Calculated properties

* zincblende GaN with 4.17% of the anion sites occupied by As, fully relaxed Ga48N46As2 supercell: r2SCAN+rVV10 cell volume normalized per cation site 23.33 Å^3
* Pb2ZrTiO6 in R3m, Sr on Ti's site: DFT-HSE06 (remark: this charge state isn't settled) nearest-neighbour Sr–O distance, charge state +2 2.26 Å, off-center displacement of Sr (charge state +2) 0.07 Å, nearest-neighbour Sr–O distance, charge state -2 2.26 Å, off-center displacement of Sr (charge state -2) 0.07 Å
* zinc-blende GeSi in F-43m, Au on Ge's site, ordered model, charge +1, no free-carrier scattering, 1e20 defects/cm³, 300 K, relaxation-time approximation: PBEsol (partly with r2SCAN force constants) + T-matrix and Boltzmann transport (remark: the same calculation in r2SCAN missed its lab check on dopants that give free carriers; rough, as its electronic state depends on the k-points; the real, disordered material conducts heat much less well; the force constants are rough) frequency at which the cumulative κL reaches 50% of its total 2.7 THz, MFP below which phonons contribute 50% of the lattice thermal conductivity 63 nm
* bare AlN(10-10), band of the C-H stretch of CH3 bonded to N (the 5th highest in wavenumber of 6 such; one mode per cell) at the reacting site after the step Hf(NMe2)4 → Hf(NMe2)3* + NMe2*, 0.9 nm² cell: HSE06-D3(BJ) (remark: the product may have lower forms) harmonic frequency 2941 cm⁻¹
* short-circuited WN(0001)/Al0.86Sc0.14N(0001)/WN(0001) capacitor with a wurtzite film and N-terminated electrodes, thickness 8 cation layers, zigzag-chain ordering of the minority cation, WN in the NiAs structure strained to the film's in-plane lattice, single domain, abrupt interfaces: r2SCAN+rVV10 (remark: not checked against measurements) bulk value of the average out-of-plane cation–anion polar shift 0.56 Å
* InSb (F-43m) with Sn on 3.12% of the Sb sites (4.5×10²⁰ cm⁻³), periodic array of neutral dopants, at the undoped r2SCAN+rVV10 lattice, no spin-orbit coupling: HSE06 on r2SCAN geometries (remark: not checked against measurements) ratio of doped to pristine band group velocity at the Fermi level, with supercell folding corrected for 1.01, retained spectral weight (unfolded band, Fermi surface) 90 %, projection of the band onto Sn atoms at the Fermi surface 5.5 %, Fermi-surface band character from the original atom on the dopant site, before substitution 2.5 %
* bare (111)-oriented copper surface, N atom (bonded to 2 C and Hf; N-C 1.45 to 1.46 Å, N-Hf 2.06 Å) of intact adsorbed Hf(NEtMe)4, surface coverage 0.67 nm⁻²: PBEsol ΔSCF on r2SCAN+rVV10 geometries (remark: not checked against measurements; the hole is probably overscreened in this small cell; a charge-transfer final state, so the main line may lie higher) core-level N 1s binding-energy shift (relative to N bonded to 2 C and Hf in gaseous Hf(NEtMe)4, after adding the adsorbate-free surface's work function) 0.04 eV
* diamond (C), Be_{C}-Be_{C} complex, charge 0, spin 1, about C3v symmetry, nucleus: C with 4 C at 1.54 Å, 2.45 Å from the atom with the most spin, mean of 6 alike: DFT-HSE06 A_iso(¹³C) 6.87 MHz, b(¹³C) (where A∥ = a + 2b) 2.08 MHz, net spin within the atom's Voronoi cell 0.028 electrons, s-orbital spin population in the atom's PAW sphere 0.003 electrons, integrated p spin density inside the atomic PAW sphere 0.020 electrons